Calculated properties

| formula | case | theory | remark | average bond length for the stretching mode [Å] |
|---|---|---|---|---|
| (101) surface of α-cristobalite SiO2 with 4.9 NH2 groups per nm² | band of the C-C stretch of CH3 bonded to C (mixed with the N-C stretch of CH2 bonded to C and N; the lower in wavenumber of 2 such; 2 modes per cell) at the reacting site after the step N-H* + Hf(NEtMe)4 → N-Hf(NEtMe)3* + HNEtMe, A_cell = 1.6 nm² | DFT-PBEsol | one of several forms of this termination; the product may have lower forms | 1.526 |